Q: What does r2SCAN give for V on Ru's site at the antiphase boundary on (110) in RuAl [Pm-3m] (with a shift of 1/2[1-11], after sliding sideways from the ideal structure) (remark: not checked against measurements; the guest's magnetic state differs between sites)?
A: The E<sub>seg</sub> at the site nearest the fault plane, negative for binding is -0.173 eV.

Q: What does optB88-vdW//rev-vdW-DF2 give for the reaction CH3NC(CH3)NCH2* → CH3NC(CH3)N* + CH2* on Sc/Si-terminated ScSi(010) (axes c < a < b) (remark: the same calculation in rev-vdW-DF2 missed its lab check)?
A: The activation energy from the adsorbed reactant is 1.22 eV and the E<sub>TS</sub> − E(gas-phase reactant) is -2.22 eV.